DFT results

crystal  case  method  remark  binding energy (positive if bound) relative to 2 free F atoms (charge 0 before and after) [eV]  binding energy (positive if bound) relative to 2 free F atoms (Fermi level at the CBM of amorphous InGaZnO4) [eV]
defect complex V_O + 2 F near the heterointerface of an amorphous SiO2 film on amorphous InGaZnO4  3.1 Å into the amorphous InGaZnO4 from interface 2  HISS  one site in one model; not checked against measurements  9.44  9.44